Computed values

compound & case & theory & remark & ²H quadrupolar coupling constant (C_Q) [MHz] & asymmetry parameter of the nuclear quadrupole interaction \\
\hline
am-InGaZnO4 & H atom (of a hydroxyl; nearest O at 0.984 and 1.85 Å; its O has Ga at 1.89 Å (which has 4 O), Zn at 2.03 Å (4 O)) at interstitial H (charge +1; as a hydroxyl; nearest metals Ga at 2.3 Å, Ga at 2.4 Å, Zn at 2.6 Å, Zn at 2.6 Å and Ga at 2.9 Å) & DFT (r2SCAN) & such values missed their lab check, which had only other elements; a learned potential made the glass & 0.235 & 0.08 \\